Computed values

We ran r2SCAN+U on Sr2V2O5 (Pnma, #62) (remark: the magnetic order is undecided) and found that its largest atomic moment is 1.47 μB, its magnetisation is 0.00 T and its lead of parallel spins over the best other order is -20 meV per magnetic atom.
When Ca2Ni2O5 (Pbam, #55) is calculated with r²SCAN, the largest atomic moment is 0.79 μB, the magnetisation is 0.00 T, the size of the spin polarisation at Fermi level is 0.00 % and the lead of parallel spins over the best other order is -9 meV per magnetic atom.
When CaFeIn3O4 (Cm, #8) is calculated with r²SCAN, the largest atomic moment is 3.00 μB and the size of the spin polarisation at Fermi level is 32 %.
When CrAuAl2 (P4/mmm, #123) is calculated with r²SCAN, the largest atomic moment is 3.08 μB, the magnetisation is 0.00 T, the size of the spin polarisation at Fermi level is 0.00 % and the lead of parallel spins over the best other order is -93 meV per magnetic atom.
We ran r2SCAN+U on Ni2ScNbO6 (R3, #146) and found that its largest atomic moment is 1.69 μB.
We ran r²SCAN on AuRuO2 (Imm2, #44) and found that its largest atomic moment is 0.81 μB, its magnetisation is 0.00 T, its size of the spin polarisation at Fermi level is 0.00 % and its lead of parallel spins over the best other order is -20 meV per magnetic atom.
We ran r²SCAN on Mn2PtAl (I-4m2, #119) and found that its largest atomic moment is 3.73 μB, its magnetisation is 0.00 T, its size of the spin polarisation at Fermi level is 0.00 % and its lead of parallel spins over the best other order is -157 meV per magnetic atom.
We ran r²SCAN on Sc2ZrRu (Fm-3m) and found that its largest atomic moment is 0.77 μB, its magnetisation is 0.27 T, its size of the spin polarisation at Fermi level is 54 % and its lead of parallel spins over the best other order is 67 meV per magnetic atom.
When SrInRuO5 (C2/m, #12) is calculated with r²SCAN, the largest atomic moment is 1.59 μB, the magnetisation is 0.00 T and the lead of parallel spins over the best other order is -15 meV per magnetic atom.
We ran r²SCAN on Cu2SiO3(O2) (P2/c, #13) and found that its largest atomic moment is 0.56 μB, its magnetisation is 0.00 T and its lead of parallel spins over the best other order is -79 meV per magnetic atom.
We ran r²SCAN on LaCu2InO5 (P2_1/m, #11) and found that its largest atomic moment is 0.61 μB, its magnetisation is 0.00 T and its lead of parallel spins over the best other order is -21 meV per magnetic atom.
We ran r2SCAN+U+rVV10 on FeWCl6 (Pmma, #51) and found that its largest atomic moment is 4.05 μB, its magnetisation is 0.00 T and its lead of parallel spins over the best other order is -147 meV per magnetic atom.
When CrBi3As (P1, #1) is calculated with r2SCAN+rVV10 (remark: the magnetic order is undecided), the largest atomic moment is 2.95 μB, the magnetisation is 0.00 T, the size of the spin polarisation at Fermi level is 5 % and the lead of parallel spins over the best other order is -63 meV per magnetic atom.
When Fe4ZrO8 (C2) is calculated with r²SCAN, the largest atomic moment is 3.88 μB, the magnetisation is 0.00 T and the lead of parallel spins over the best other order is -159 meV per magnetic atom.
When Cu2PdGeO5 (P2/m, #10) is calculated with r²SCAN (remark: the magnetic order is undecided), the largest atomic moment is 0.63 μB, the magnetisation is 0.00 T, the size of the spin polarisation at Fermi level is 10 % and the lead of parallel spins over the best other order is -22 meV per magnetic atom.
We ran r2SCAN+U on SrLa2CoO6 (Cmcm) and found that its largest atomic moment is 2.15 μB, its magnetisation is 0.00 T and its lead of parallel spins over the best other order is -2 meV per magnetic atom.